Cs3CrTe3 (P63/mcm) / r2SCAN / E_form -0.89 eV atom⁻¹
monoclinic ScTl3O3 (P21/m) / r²SCAN+rVV10 / E_form -1.82 eV atom⁻¹
hexagonal VTlBr3 (P63/mmc) / r²SCAN+U+rVV10 / E_form -1.10 eV atom⁻¹
cubic Sn4Ru4La3 (I-43m) / r2SCAN / E_form -0.50 eV atom⁻¹
orthorhombic OsW3B2 (Fmm2) / r2SCAN / E_form -0.20 eV atom⁻¹
B2 GaCo / r²SCAN+rVV10 / E_form -0.21 eV atom⁻¹; vs experiment: formation enthalpy = -0.37 eV/atom (B2)
orthorhombic Rb2C2O4 (Pbam) / r²SCAN+rVV10 / E_form -1.71 eV atom⁻¹
orthorhombic Al2CoLu (Cmcm) / r2SCAN / E_form -0.50 eV atom⁻¹
tetragonal Bi2YO4Cl (P4/mmm) / r2SCAN / E_form -2.23 eV atom⁻¹
orthorhombic CoYC2 (Amm2) / PBE / E_form -0.35 eV atom⁻¹
orthorhombic In2AuBa (Cmcm) / PBE / E_form -0.53 eV atom⁻¹
cubic RhZrP (F-43m) / r2SCAN / E_form -1.18 eV atom⁻¹
monoclinic Re2CaO6 (P21/c) / r2SCAN / E_form -2.08 eV atom⁻¹
monoclinic Sn3Zn3As2P4 (Cm) / r2SCAN / E_form -0.22 eV atom⁻¹
rhombohedral Co3MnMgSc (R3m) / r2SCAN / E_form -0.16 eV atom⁻¹
YMgAu (P-62m) / PBE / E_form -0.71 eV atom⁻¹
hexagonal BeTe (P63mc) / r2SCAN / E_form -0.46 eV atom⁻¹
monoclinic K2CdN12 (C2) / r2SCAN / E_form 0.11 eV atom⁻¹
orthorhombic Co2Sr2O5 (Pbam) / r²SCAN+U / E_form -2.08 eV atom⁻¹
cubic CdNiCs2H6 (Fm-3m) / r²SCAN+rVV10 / E_form -0.18 eV atom⁻¹
orthorhombic Ni2Se3 (Cmc21) / r2SCAN / E_form -0.28 eV atom⁻¹
hexagonal AgLi5As2 (P-6m2) / r²SCAN+rVV10 / E_form -0.67 eV atom⁻¹
MgPd3HgIn (P3m1) / r2SCAN / E_form -0.54 eV atom⁻¹
triclinic Ca(ClO4)2·4H2O (P-1) / r²SCAN+D3 / E_form -0.92 eV atom⁻¹; vs experiment: formation enthalpy = -465.8 kcal/mol for Ca(ClO4)2(H2O)4 (298 K)
tetragonal CuCaF4 (I4/mcm) / r2SCAN / E_form -3.06 eV atom⁻¹
monoclinic PbBa2Li4O6 (P21/m) / r2SCAN / E_form -2.00 eV atom⁻¹
tetragonal CuNa5O2S (P4/mmm) / PBE / E_form -1.12 eV atom⁻¹
Rh3Tl4Pb2 (I4/mcm) / r2SCAN / E_form -0.05 eV atom⁻¹
triclinic NbI3Br (P-1) / r²SCAN+D4 / E_form -0.71 eV atom⁻¹
Be4C (I4/mmm), no spin / r2SCAN / E_form 0.07 eV atom⁻¹
orthorhombic V2MnO5 (Cmcm) / r²SCAN+U / E_form -2.38 eV atom⁻¹
tetragonal ReNF4 (I4) / r²SCAN+rVV10 / E_form -1.86 eV atom⁻¹